DFT results

At the rev-vdW-DF2 level, ordered In0.75Ga0.25Se0.5S0.5 (No. 8) shows a ΔEf of -0.53 eV atom⁻¹.
At the HSE06 hybrid DFT level, Co2 La1 (No. 191) (remark: doubtful: the cells may be in different spin or electronic states, so their differences needn't come from the stated change) shows a net magnetic moment μ of 0.83 μB per atom.
According to PBEsol+SOC, F1 S1 Sm1 (No. 129) has a net magnetic moment μ of 1.65 μB per atom.
At the MS1 level, an Ag1 Bi2 Cl1 Se3(010) slab (No. 11) (10.2 Å film) shows an IP of 5.16 eV.